Calculated properties

The neutral point defect V_Y in Sr2YS3 (#164) (24-atom cell, from the pure elements) was studied in HSE06 (remark: doubtful: it includes the strain energy of another functional's geometry), where its defect formation energy equals 1.61 eV.

The neutral point defect P_Zn in Zn2PBr (#115) (32-atom cell, from the pure elements) was studied in vdW-DF2 (remark: doubtful: it includes the strain energy of another functional's geometry), where its defect formation energy equals 2.05 eV.

The neutral point defect V_Cs in CsCuCdSe2 (#12) (30-atom cell, from the pure elements) was studied in HSE06 (remark: doubtful: it includes the strain energy of another functional's geometry), where its defect formation energy equals 3.72 eV.

Within r²SCAN+SOC, a neutral La-on-Mg antisite in MgLa2Cu3Zn4 (P-4m2) (40-atom cell, from the pure elements) (remark: doubtful: it includes the strain energy of another functional's geometry) is found to have a defect formation energy of 0.12 eV.

Within MS-PBEl, the neutral point defect V_Al (4-fold site) in Ga5Al2N5P2 (#1) (28-atom cell, from the pure elements) (remark: doubtful: it includes the strain energy of another functional's geometry) is found to have a defect formation energy of 4.34 eV.

The neutral point defect V_P (site 6 of 6) in In3GaAl2P6 (#8) (36-atom cell, from the pure elements) was studied in r2SCAN, where its defect formation energy equals 3.13 eV.

A neutral Pd-on-Mg antisite in MgTi2Pd9 (P4/mmm) (48-atom cell, from the pure elements) was studied in SevenNet-l3i5 (machine-learned potential), where its defect formation energy equals 1.94 eV.

Within r²SCAN+D3(BJ), a neutral N interstitial in In3Ga2N5 (Cm) (30-atom cell, from the pure elements) (remark: doubtful: it includes the strain energy of another functional's geometry) is found to have a defect formation energy of 3.27 eV.

The neutral point defect W_Nb (site 2 of 3) in Nb5W3 (#123) (32-atom cell, Nb-rich) was studied in r²SCAN+SOC (remark: doubtful: it includes the strain energy of another functional's geometry), where its defect formation energy equals -0.06 eV.

Within AM05, the neutral point defect Zr_Rh in ZrRhAs (#216) (24-atom cell, from the pure elements) (remark: doubtful: it includes the strain energy of another functional's geometry) is found to have a defect formation energy of 5.83 eV.

Within r²SCAN+SOC, the neutral point defect V_Ag (site 2 of 5) in Ag5CuSn2 (#42) (32-atom cell, from the pure elements) (remark: doubtful: it includes the strain energy of another functional's geometry) is found to have a defect formation energy of 0.38 eV.

Within PBEsol, the neutral point defect V_N in K2NiPbN6O12 (#202) (44-atom cell, from the pure elements) is found to have a defect formation energy of 1.50 eV.

The neutral point defect V_Ta in Ta2NbMo3 (#123) (24-atom cell, from the pure elements) was studied in HSE06 (remark: doubtful: it includes the strain energy of another functional's geometry), where its defect formation energy equals 5.52 eV.

A neutral Te interstitial in Re2SeTe3 (P-1) (36-atom cell, from the pure elements) was studied in SevenNet-l3i5 (machine-learned potential) (remark: doubtful: it includes the strain energy of another functional's geometry), where its defect formation energy equals 2.23 eV.

Within HSE06, the neutral point defect V_Al (site 3 of 4) in NbMoCoAl9 (#149) (36-atom cell, from the pure elements) (remark: doubtful: it includes the strain energy of another functional's geometry) is found to have a defect formation energy of -0.19 eV.

Within MACE-MPA-0 (machine-learned potential), a neutral Ag vacancy (next to 10 Ag and 2 Cr) in CrAg8 (I4/mmm) (27-atom cell, Cr-rich) is found to have a defect formation energy of 1.07 eV.

Within SevenNet-0 (machine-learned potential), a neutral Te-on-Zn antisite (site 2 of 3) in Mg3Zn3S2Te4 (Cm) (36-atom cell, from the pure elements) is found to have a defect formation energy of 1.86 eV.

Within OFR2, the neutral point defect V_Se (site 6 of 6) in ordered Mg0.5Cd0.5Se (#156) (48-atom cell, from the pure elements) (remark: doubtful: it includes the strain energy of another functional's geometry) is found to have a defect formation energy of 4.33 eV.

A neutral Te vacancy (site 2 of 2) in Zn4SSeTe2 (R3m) (32-atom cell, from the pure elements) was studied in vdW-DF3-opt1 (remark: doubtful: it includes the strain energy of another functional's geometry), where its defect formation energy equals 3.08 eV.

The neutral point defect H_i in Rh3Ge2 (#164) (30-atom cell, Ge-rich) was studied in PBEsol (remark: doubtful), where its defect formation energy equals 0.23 eV.

Within HSE06, a neutral vanadium-on-Te antisite in Cu3VS2Te2 (#35) (32-atom cell, from the pure elements) (remark: doubtful: it includes the strain energy of another functional's geometry) is found to have a defect formation energy of 3.28 eV.

The neutral point defect Sr_i in rock-salt strontium monosulfide (32-atom cell, S-rich) was studied in HSE06 (remark: doubtful: it includes the strain energy of another functional's geometry), where its defect formation energy equals 9.68 eV.

The neutral point defect V_Sr in RaSrBr4 (#166) (24-atom cell, from the pure elements) was studied in r2SCAN, where its defect formation energy equals 9.50 eV.

Within r²SCAN+D3(BJ)-ATM, the neutral point defect Tl_i in Na2AgTlF6 (#146) (30-atom cell, from the pure elements) is found to have a defect formation energy of 0.38 eV.